Computed values

MS-B86bl run on Re1 Se1 Te1 in #2, two-dimensional (2D) nanosheet, 1-layer slab finished: ionisation energy = 4.74 eV
PBEsol run on Ga1 Ru1 U1 in #157 finished: N(E) within ~0.4 eV of E_F = 1.726 states/eV per atom, spin polarisation in the vicinity of the Fermi level = 41.01 %, maximum site-projected spin moment = 1.282 Bohr magnetons
HSE06 run on ordered Mg0.5Cd0.5S(100) surface in #115, 10.2 Å slab finished: computed band gap E_g = 3.16 eV
PBEsol run on ordered NiGe0.25Si0.75 in #31 finished: atomic volume = 12.1 Å^3/atom
r²SCAN run on Ga3AlP4 in I-42m finished: computed widest band gap in the vicinity of the Fermi level = 1.892 eV, computed occupied-unoccupied gap = 1.892 eV
r²SCAN+D3(BJ)-ATM run on alpha-SrSiO3 in C2/c, In substituting for Sr (site 2 of 2), 1 in 6 finished: total spin magnetic moment of the cell = 1 Bohr magnetons, maximum site-projected spin moment = 0.229 Bohr magnetons
r²SCAN run on Cd1 Hg6 Se1 Te6 in #44, neutral Se-on-Hg antisite (site 3 of 3), supercell size: 28 atoms, reference: pure elements finished: E_f = 1.41 eV
PBEsol run on Al3 Au4 Ga1 Zr4 in #215 finished: formation energy from the elements = -0.59 eV/atom